formula & case & functional & remark & log_10 k(100 °C) for barrier crossing by the adsorbed reactant (k in s⁻¹) & log_10 k(200 °C) for barrier crossing by the adsorbed reactant (k in s⁻¹) & log_10 k(300 °C) for barrier crossing by the adsorbed reactant (k in s⁻¹) & log_10 k(400 °C) for barrier crossing by the adsorbed reactant (k in s⁻¹) \\
\hline
(101)-oriented alpha-cristobalite SiO₂ with a silanol number of 4.9 OH/nm2 (all single silanols) & reaction O-H* + SnEt4 → O-SnEt3* + C2H6 (first ligand exchange), 1.63 nm² supercell & transition-state theory on r²SCAN+rVV10 & this method missed its lab check on barriers & 0.9 & 3.4 & 5.0 & 6.1 \\